First-principles data

HfCp2Cl2 adsorbed on hydroxylated anatase TiO2(001), with 4.7 terminal OH per nm², coverage 0.78 per nm², intact
functional: r2SCAN+rVV10
remark: the real surface's reconstruction is left out
net Bader charge of the adsorbate: 0.06 e
adsorption-induced vacuum level shift: -0.16 eV

trimethylsiloxy-functionalized α-cristobalite SiO2(101) (2.4 OSiMe3 and 2.4 OH per nm²) with adsorbed SiH3, molecular adsorption, coverage 0.61 nm⁻²
functional: r2SCAN+rVV10
remark: distant slab atoms move, so it may depend on the cell's size; one of several forms of this termination; at best metastable, as a reacted form is lower in r2SCAN+rVV10
net Bader charge of the adsorbate: 0.03 e
adsorption-induced vacuum level shift: 0.06 eV
absolute Hirshfeld spin moment of the adsorbate: 0.91 μ_B

SiF2/H(1 ML, fcc)/Ru(0001), molecular adsorption, coverage 0.99 nm⁻²
functional: r2SCAN+rVV10
remark: a bond of the surface opens
net Bader charge of the adsorbate: 0.66 e
adsorption-induced work function change: 0.30 eV

O2 adsorbed on bare Ni(111), coverage 1.20 per nm², intact
functional: r2SCAN+rVV10
remark: at best metastable, as a reacted form is lower in r2SCAN+rVV10
net Bader charge of the adsorbate: -0.97 e
adsorption-induced work function change: 0.44 eV
absolute Hirshfeld spin moment of the adsorbate: 0.27 μ_B

cyclo[BBB]* on Ir(211)
functional: rev-vdW-DF2
remark: some starts fell apart, so it may be short-lived
net Bader charge of the adsorbate: 0.54 e
work function change upon adsorption at one adsorbate per 1.09 nm²: -0.01 eV
maximum harmonic vibrational wavenumber of the adsorbate: 696 cm^-1

adsorption of NH3 on bare hexagonal La2O3(0001), molecular adsorption, coverage 0.83 nm⁻²
functional: r2SCAN+rVV10
net Bader charge of the adsorbate: 0.04 e
adsorption-induced vacuum level shift: -0.52 eV

atomic N adsorbed on hydroxylated rutile SnO2(110), with 4.7 terminal OH and 4.7 bridging OH per nm², adsorbate loading of 0.78 per nm²
functional: r2SCAN+rVV10
remark: the gap nearly closes, so it's sensitive to the cell and method; a lower structure may have been missed; at best metastable, as a reacted form is lower in r2SCAN+rVV10; a bond of the surface opens
net Bader charge of the adsorbate: -0.01 e
adsorption-induced vacuum level shift: -0.84 eV
absolute Hirshfeld spin moment of the adsorbate: 1.29 μ_B

2,2,6,6-tetramethyl-3,5-heptanedione (enol) adsorbed on 4H-SiC(0001), with one OH on each top Si atom, molecular adsorption, coverage 0.56 nm⁻²
functional: r2SCAN+rVV10
remark: an idealized termination
net Bader charge of the adsorbate: 0.02 e
adsorption-induced vacuum level shift: -0.43 eV

HF adsorbed on bare RuAl(110), coverage 1.00 per nm², intact
functional: r2SCAN+rVV10
remark: at best metastable, as a reacted form is lower in r2SCAN+rVV10
net Bader charge of the adsorbate: -0.07 e
adsorption-induced work function change: 0.15 eV

surface-bound O atom on Si-terminated TaSi2(10-12)
functional: rev-vdW-DF2
remark: the surface itself rearranges
net Bader charge of the adsorbate: -1.42 e
work function change upon adsorption at one adsorbate per 1.53 nm²: -0.03 eV
maximum harmonic vibrational wavenumber of the adsorbate: 519 cm^-1

SiF4 adsorbed on Si(100)-(2×1), with one F on each dimer atom, coverage 0.85 per nm², intact
functional: r2SCAN+rVV10
net Bader charge of the adsorbate: -0.01 e
adsorption-induced vacuum level shift: -0.01 eV

3-hexyne adsorbed on TiN(111), with a full layer of NH in the places of the next N, molecular adsorption, coverage 0.68 nm⁻²
functional: r2SCAN+rVV10
remark: an idealized termination
net Bader charge of the adsorbate: -0.01 e
adsorption-induced work function change: 0.03 eV

CH2OH on Cl-precovered Rh(111) (6.0 Cl/nm²), in-plane cell area 1.01 nm²
functional: rev-vdW-DF2
net Bader charge of the adsorbate: -0.02 e
work function change upon adsorption, ΔΦ: -0.06 eV
maximum harmonic vibrational wavenumber of the adsorbate: 3117 cm^-1

CH2* on Si-terminated CoSi2(111) precovered with 16.1 Si*/nm², in-plane cell area 1.12 nm²
functional: rev-vdW-DF2
net Bader charge of the adsorbate: -1.07 e
work function change upon adsorption, ΔΦ: -0.40 eV
maximum harmonic vibrational wavenumber of the adsorbate: 3012 cm^-1

H2S on amorphous HfO2 with 6.7 OH/nm², molecular adsorption, coverage 0.84 nm⁻²
functional: r2SCAN+rVV10
remark: one small patch, and a learned potential made the glass
net Bader charge of the adsorbate: 0.03 e
adsorption-induced vacuum level shift: 0.01 eV

CH2CNHC adsorbed on Co/Si-terminated CoSi(100)
functional: rev-vdW-DF2
net Bader charge of the adsorbate: -1.34 e
work function change upon adsorption at one adsorbate per 1.17 nm²: -0.40 eV
maximum harmonic vibrational wavenumber of the adsorbate: 3364 cm^-1

AlH(CH3) adsorbed on Al/Ni-terminated NiAl(110) precovered with 7.5 Cl per nm², 0.94 nm² cell
functional: rev-vdW-DF2
net Bader charge of the adsorbate: 0.95 e
work function change upon adsorption, ΔΦ: 0.20 eV
maximum harmonic vibrational wavenumber of the adsorbate: 3030 cm^-1

CH3CH2CH2C on Si-terminated TiSi(210) (b < c < a setting)
functional: rev-vdW-DF2
net Bader charge of the adsorbate: -1.35 e
work function change upon adsorption at one adsorbate per 0.97 nm²: -0.38 eV
maximum harmonic vibrational wavenumber of the adsorbate: 3012 cm^-1

hexafluoroacetylacetone (enol) adsorbed on β-Si3N4(0001) with 6.0 F and 6.0 NH per nm², molecular adsorption, coverage 0.67 nm⁻²
functional: r2SCAN+rVV10
net Bader charge of the adsorbate: 0.00 e
adsorption-induced vacuum level shift: -0.24 eV

Ta(HCl)(NH2)_ad on N-term. ε-TaN(10-11)
functional: rev-vdW-DF2
remark: some starts fell apart, so it may be short-lived
net Bader charge of the adsorbate: 0.71 e
work function change upon adsorption at one adsorbate per 1.12 nm²: -1.07 eV
maximum harmonic vibrational wavenumber of the adsorbate: 3430 cm^-1

butanal adsorbed on hydroxylated monoclinic ZrO2(-111), with 4.5 bridging OH per nm², molecular adsorption, coverage 0.75 nm⁻²
functional: r2SCAN+rVV10
remark: a bond of the surface opens
net Bader charge of the adsorbate: -0.12 e
adsorption-induced vacuum level shift: -0.17 eV

NH(CH3)2 adsorbed on clean Cu(111), molecular adsorption, coverage 1.14 nm⁻²
functional: r2SCAN+rVV10
net Bader charge of the adsorbate: 0.07 e
adsorption-induced work function change: -1.16 eV

atomic F adsorbed on fluorinated β-Ga2O3(010), with 2.9 terminal F and 8.7 bridging F per nm², adsorbate loading of 0.73 per nm²
functional: r2SCAN+rVV10
remark: the surface is metastable, as it has a lower form; a bond of the surface opens
net Bader charge of the adsorbate: -0.78 e
adsorption-induced vacuum level shift: 0.56 eV
absolute Hirshfeld spin moment of the adsorbate: 0.00 μ_B

cyclo[C(CH2CH2)CHCHCHCH]* on Mo(110)
functional: rev-vdW-DF2
net Bader charge of the adsorbate: -1.38 e
work function change upon adsorption at one adsorbate per 1.12 nm²: -0.81 eV
maximum harmonic vibrational wavenumber of the adsorbate: 3051 cm^-1

CH3C adsorbed on Ru/Si-terminated CsCl-type RuSi(110)
functional: rev-vdW-DF2
net Bader charge of the adsorbate: -0.95 e
work function change upon adsorption at one adsorbate per 0.97 nm²: -0.29 eV
maximum harmonic vibrational wavenumber of the adsorbate: 2969 cm^-1

Zr(NEtMe)4 adsorbed on bare Co(0001), molecular adsorption, coverage 0.68 nm⁻²
functional: r2SCAN+rVV10
net Bader charge of the adsorbate: 0.00 e
adsorption-induced work function change: -1.45 eV
absolute Hirshfeld spin moment of the adsorbate: 0.27 μ_B

SiHOH on Si-terminated Mo5Si3(110)
functional: rev-vdW-DF2
net Bader charge of the adsorbate: -0.02 e
work function change upon adsorption at one adsorbate per 1.01 nm²: 0.27 eV
maximum harmonic vibrational wavenumber of the adsorbate: 3679 cm^-1

H2O adsorbed on diamond(100)-(2×1) with one H on each dimer atom, molecular adsorption, coverage 0.99 nm⁻²
functional: r2SCAN+rVV10
net Bader charge of the adsorbate: -0.01 e
adsorption-induced vacuum level shift: 0.18 eV

NO adsorbed on hydroxylated wurtzite ZnO(10-10), with 3.0 terminal OH, 3.0 bridging OH and 3.0 H2O per nm², coverage 0.75 per nm², intact
functional: r2SCAN+rVV10
net Bader charge of the adsorbate: -0.03 e
adsorption-induced vacuum level shift: 0.00 eV
absolute Hirshfeld spin moment of the adsorbate: 0.96 μ_B

atomic F adsorbed on bare AlN(10-10), coverage 1.08 per nm²
functional: r2SCAN+rVV10
net Bader charge of the adsorbate: -0.89 e
adsorption-induced vacuum level shift: 0.62 eV
absolute Hirshfeld spin moment of the adsorbate: 0.01 μ_B

Ti(CH3)Cl2 on Al-terminated Al3Ti(110)
functional: rev-vdW-DF2
net Bader charge of the adsorbate: -1.08 e
work function change upon adsorption at one adsorbate per 1.4 nm²: 0.06 eV
maximum harmonic vibrational wavenumber of the adsorbate: 2995 cm^-1

TiCl4* on Si-terminated C54-TiSi2(111) precovered with 8.8 Si*/nm², in-plane cell area 1.36 nm²
functional: rev-vdW-DF2
net Bader charge of the adsorbate: -0.22 e
work function change upon adsorption, ΔΦ: 0.59 eV
maximum harmonic vibrational wavenumber of the adsorbate: 439 cm^-1